First-principles data

1. wurtzite-type GaN with zinc substituted on 6.25% and tungsten on 2.08% of the cation sites, zero pressure, one Ga44Zn3WN48 SQS: HSE06 hybrid DFT (remark: not checked against measurements) piezoelectric coupling coefficient kt^2 1.3 %